First-principles data

Calculations on TiGeTe3 in Pnma with r2SCAN+rVV10 yield a N_3d(E_F) of Ti in states/(eV·Ti atom) of 0.23, a N_4s(E_F) of Ge in states/(eV·Ge atom) of 0.011, a N_4p(E_F) of Ge in states/(eV·Ge atom) of 0.016, a N_5s(E_F) of Te in states/(eV·Te atom) of 0.001 and a N_5p(E_F) of Te in states/(eV·Te atom) of 0.043. With r2SCAN, we obtain for Li2MnVSe4 in P2/m a number of electrons in occupied 3d states per Mn atom of 5.3, a centre of gravity of the occupied Mn 3d states with respect to the Fermi energy of -3.49 eV, a number of electrons in occupied 3d states per V atom of 3.6, a centre of gravity of the occupied V 3d states with respect to the Fermi energy of -1.94 eV, a number of electrons in occupied 4p states per Se atom of 4.9 and a centre of gravity of the occupied Se 4p states with respect to the Fermi energy of -3.06 eV. With r2SCAN, we obtain for Pd2Pt9Au in P4/mmm a magnitude of the spin contribution to the palladium magnetic moment in the presence of SOC of 0.00 μ_B, a magnitude of the spin contribution to the platinum magnetic moment in the presence of SOC of 0.00 μ_B and a net spin magnetic moment including spin–orbit interaction of 0.00 μB per formula unit. Calculations on C4H5EuN2O7S in P21/c with r2SCAN+rVV10 yield a number of electrons in occupied 5d states per Eu atom of 1.2, a centre of gravity of the occupied Eu 5d states with respect to the Fermi energy of -4.35 eV, a number of electrons in occupied 4f states per Eu atom of 6.2, a centre of gravity of the occupied Eu 4f states with respect to the Fermi energy of -1.38 eV, a number of electrons in occupied 2p states per C atom of 2.4 and a centre of gravity of the occupied C 2p states with respect to the Fermi energy of -5.46 eV.